Simulation summary

Compound & Space group & System & Theory & Remark & Result \\
\hline
LiNaHgF6 & No. 149 & - & r2SCAN meta-GGA & - & average DOS within approximately ±0.2 eV of the Fermi level 0.881 states/eV per atom \\
Zn3GeN & No. 221 & - & DFT (PBEsol) & - & average DOS within approximately ±0.2 eV of the Fermi level 0.426 states/eV per atom \\
LaNiAl4Ge2 & R-3m & -2% biaxial strain in the (0001) plane & r2SCAN+rVV10 & - & average DOS within approximately ±0.2 eV of the Fermi level 0.193 states/eV per atom; total energy per atom referenced to zero strain 9.941 meV atom⁻¹; average in-plane stress (tensile positive) -4.313 GPa \\
CdYAl4 & Immm & - & SG4 & - & average DOS within approximately ±0.2 eV of the Fermi level 0.331 states/eV per atom \\
BaCuZnAl & No. 160 & - & r2SCAN meta-GGA & - & average DOS within approximately ±0.2 eV of the Fermi level 0.539 states/eV per atom; ⟨v_F⟩ 4.742 10⁵ m/s \\
VP2 (vanadium diphosphide) & No. 12 & -0.8% uniaxial strain along [001] & HSE06 hybrid DFT & - & average DOS within approximately ±0.2 eV of the Fermi level 0.056 states/eV per atom; total energy per atom referenced to zero strain 0.976 meV atom⁻¹; tension-positive uniaxial stress -2.961 GPa \\
NbWMo4 & No. 35 & - & HSE06 hybrid DFT & - & average DOS within approximately ±0.2 eV of the Fermi level 0.404 states/eV per atom \\
Ni6SiAs & No. 123 & - & DFT (PBEsol) & doubtful: the average over energy may be far from the value at the Fermi level itself, and can even change the other way & average DOS within approximately ±0.2 eV of the Fermi level 0.594 states/eV per atom \\